DFT results

Calculations on hydrolysis of the Ge–Si bond in the SiGe cluster model GeH$_2$(SiH$_3$)-SiH$_3$ by H2O in aqueous solution (6 further explicit waters, in pure water, direct path with no adduct) with LC-ωPBE-D3(BJ)/SMD//B3LYP-D4 (remark: this method missed its lab check; rough, as its top isn't a saddle; ωB97M-V's barriers for Ge and SiGe are far above those from measured etch rates) yield an activation free energy at 25 °C (largest rise from the reactants or any earlier minimum) of 199.1 kJ mol⁻¹ and a log10(k$_{Eyring}$/s⁻¹) per bond at 25 °C in pure water of -22.1.
With r²SCAN, we obtain for the Ca$_{Al}$-Vac$_{N}$ associate in wurtzite AlN (net spin 1 μB at charge +1 and 0 μB at charge 0) (remark: such barriers missed their lab check, and real ones can be far lower) a classical electron capture barrier at charge +1 from the configuration coordinate diagram of 2.41 eV, an E$_b$ (Marcus), electron capture, q = +1 of 1.24 eV and a Marcus barrier for hole capture in charge state 0 of 0.00 eV.
With r²SCAN, we obtain for the O$_{i}$-O$_{i}$ associate in m-ZrO$_2$ (charge +1, at a 3-fold site of O, C1 symmetry, atom: the defect's O with the longer distance to its nearest O, with 1 O and 3 Zr as neighbours) an on-site force constant along the stiffest axis (all other atoms fixed) of 27.9 eV/Å², an on-site IFC (intermediate axis, other atoms fixed) of 11.0 eV/Å² and a self-force constant along the softest principal axis with the rest of the lattice frozen of 6.68 eV/Å².
Calculations on interstitial Ar in Ru in P63/mmc (under 1 bar of Ar, if no compound forms) with PBEsol on rescaled r²SCAN geometries (remark: not checked against measurements; the small cell strains the interstitial, raising its energy) yield a log10 of the argon solubility (atoms per host atom) at 100 °C of -193.7, a log10 of the argon solubility (atoms per host atom) at 400 °C of -110.6 and a log10 of the argon solubility (atoms per host atom) at 800 °C of -72.1.
With r²SCAN+rVV10//rev-vdW-DF2, we obtain for Al(CH$_3$)$_2$Cl* → Al(CH$_3$)$_2$* + Cl* on Al-precovered Al/Co-terminated CoAl(110) (14.3 Al/nm²) (0.91 nm² cell) (remark: this method puts whole depositions too far uphill; it may split as it lands; an adsorbed state may be short-lived; the slab's lower magnetic state isn't used) a reaction energy with each species adsorbed separately of 0.26 eV.
Calculations on Ga on Fe's site in bcc Fe in Im-3m with GGA-PBEsol (remark: the same calculation in RPBE missed its lab check) yield an isotropic elastic dipole (positive for lattice expansion) of 2.7 eV.
Calculations on SiH$_2$I$_2$* → SiH$_2$I* + I* on tetragonal WSi$_2$(112), Si-terminated, 4.0 N(CH$_3$)$_2$ nm⁻² precoverage (1.24 nm² cell) with RPBE//rev-vdW-DF2 (remark: the barrier may be too high, as the path starts above the reactants' lowest state; the saddle has no imaginary mode on a rigid slab; the layer rearranges into a higher form than its reference, and a lower one may exist; it binds differently on the clean surface) yield a transition-state energy relative to that on the clean surface, both referenced to the gas phase of 1.92 eV.
With r²SCAN, we obtain for a Na$_{Zn}$ center in wurtzite ZnO (charge -1, C3v symmetry, atom: the defect's Na, with 4 O as neighbours) a highest single-atom vibrational wavenumber with all other atoms frozen of 291 1/cm, a second-highest vibrational wavenumber from the single-atom partial Hessian (all other atoms frozen) of 290 1/cm and a ν̃_E (softest axis, all other atoms fixed) of 275 1/cm.